Computed values

Crystal, System, Functional, Remark, Result
third transition state in the aqueous cleavage of the Si-Si bond of Si(OH)3-Si(SiH3)2GeH3 (a cluster model of SiGe) by HF, "3 further explicit waters, etchant at 1 mol/L, associative path; at this point: H transfer", B3LYP-D4/C-PCM, -, Si-Si distance (bond to the leaving group) 4.528 Å; magnitude of the imaginary frequency 895 cm-1
"second intermediate in the aqueous cleavage of the Si-Si bond of Si(OH)2-Si on an edge of a ten-atom cage cut from silicon and capped with H, as on a (100) face (a cluster model of silicon) by F⁻ with NH4⁺", "3 further explicit waters, etchant at 1 mol/L, its parts already together, associative path; at this point: with the bond broken and a new group on the center", B3LYP-D4/C-PCM, -, Si-Si distance (bond to the leaving group) 4.115 Å; Si-F distance (new bond) 1.631 Å; angle between the new bond and the bond to the leaving group 146 degrees
the second transition state in the aqueous cleavage of the Si-Si bond of SiH2(OH)-SiH3 (a cluster model of silicon) by OH⁻ with N(CH3)4⁺, "3 further explicit waters, etchant at 1 mol/L, its parts already together, associative path; at this point: Si-Si breaks", B3LYP-D4/C-PCM, -, Si-Si distance (bond to the leaving group) 3.068 Å; magnitude of the imaginary frequency 110 cm-1
first transition state in the aqueous cleavage of the Si-Si bond of SiH-Si under the dimer of a nine-atom cage cut from Si(100) and capped with H (a cluster model of silicon) by HF2⁻, "3 further explicit waters, etchant at 1 mol/L, associative path; at this point: Si-F forms and 2 H transfers", B3LYP-D4/C-PCM, -, Si-Si distance (bond to the leaving group) 2.504 Å; magnitude of the imaginary frequency 41 cm-1; Si-F distance (forming bond) 1.814 Å; angle between the forming bond and the bond to the leaving group 176 degrees
"TS2, oxidation of Si-Si by H₂O₂ in water, cluster SiH₂(SiH₃)-SiH₃ (silicon model)", "2 further explicit waters, etchant at 1 mol/L, multistep oxidation; at this point: Si-O forms, Si-Si breaks and O-O breaks", B3LYP-D4/C-PCM, -, Si-Si distance (bond to the leaving group) 2.403 Å; magnitude of the imaginary frequency 122 cm-1; Si-O distance (forming bond) 2.673 Å; angle between the forming bond and the bond to the leaving group 44 degrees
the second transition state in the aqueous cleavage of the Si-Si bond of SiHF2-SiH3 (a cluster model of silicon) by F⁻ with NH4⁺, "3 further explicit waters, etchant at 1 mol/L, its parts already together, associative path; at this point: Si-Si breaks", B3LYP-D4/C-PCM, -, Si-Si distance (bond to the leaving group) 3.167 Å; magnitude of the imaginary frequency 107 cm-1
the second transition state in the aqueous oxidation of the Si-Si bond of SiH3-SiH3 (a cluster model of silicon) by HO2⁻, "no further explicit waters, etchant at 1 mol/L, multistep oxidation; at this point: Si-O forms and Si-O breaks", B3LYP-D4/C-PCM, -, Si-Si distance (bond to the leaving group) 2.322 Å; magnitude of the imaginary frequency 87 cm-1; Si-O distance (forming bond) 2.560 Å; angle between the forming bond and the bond to the leaving group 63 degrees
"intermediate in the aqueous oxidation of the Si-Si bond of SiF-Si at a corner of a ten-atom cage cut from silicon and capped with H, as on a (111) face (a cluster model of silicon) by H2O2 with HF", "3 further explicit waters, etchant at 1 mol/L, its parts already together, multistep oxidation; at this point: adduct", B3LYP-D4/C-PCM, a structure keeps a stray imaginary mode, Si-Si distance (bond to the leaving group) 2.486 Å; Si-O distance (new bond) 1.768 Å; angle between the new bond and the bond to the leaving group 77 degrees
"intermediate in the aqueous oxidation of the Si-Si bond of SiH2-Si on an edge of a ten-atom cage cut from silicon and capped with H, as on a (100) face (a cluster model of silicon) by peracetic acid with HF", "3 further explicit waters, etchant at 1 mol/L, its parts already together, multistep oxidation; at this point: adduct", B3LYP-D4/C-PCM, -, Si-Si distance (bond to the leaving group) 2.374 Å; Si-O distance (new bond) 1.940 Å; angle between the new bond and the bond to the leaving group 82 degrees
"second transition state in the aqueous cleavage of the Si-Si bond of Si(OH)2-Si on an edge of a ten-atom cage cut from silicon and capped with H, as on a (100) face (a cluster model of silicon) by acid hydrolysis with H3O⁺", "3 further explicit waters, etchant at 1 mol/L, direct path with no adduct; at this point: 2 H transfers", B3LYP-D4/C-PCM, -, Si-Si distance (bond to the leaving group) 4.050 Å; magnitude of the imaginary frequency 704 cm-1
the third transition state in the aqueous cleavage of the Si-Si bond of Si(OH)3-SiH2F (a cluster model of silicon) by OH⁻, "3 further explicit waters, etchant at 1 mol/L, associative path; at this point: H transfer", B3LYP-D4/C-PCM, -, Si-Si distance (bond to the leaving group) 4.034 Å; magnitude of the imaginary frequency 1105 cm-1
gas-phase reaction Mo(cyclo[CH2CHCHCHCHCHCH])(CO)2 + Si(OH)3(Si(OH)3) → Mo(cyclo[CH2CHCHCHCHCHCH])(Si(OH)3)2(CO)2, "second reactant: a molecular model of an oxygen vacancy, which is an Si-Si bond; surface modeled: silica", ωB97X-D3(BJ), -, "Si-Si distance (broken bond, in the product) 2.95 Å; Si-Si Mayer bond order (broken bond, in the product) 0.16; Mo-Si distance (shorter new bond in the product) 2.51 Å; Mo-Si Mayer bond order (shorter new bond in the product) 0.75; Mo-Si distance (longer new bond in the product) 2.52 Å; Mo-Si Mayer bond order (longer new bond in the product) 0.74"
first intermediate in the aqueous cleavage of the Si-Si bond of SiF3-Si(SiH3)(GeH3)2 (a cluster model of SiGe) by HF, "3 further explicit waters, etchant at 1 mol/L, associative path; at this point: adduct", B3LYP-D4/C-PCM, -, Si-Si distance (bond to the leaving group) 2.342 Å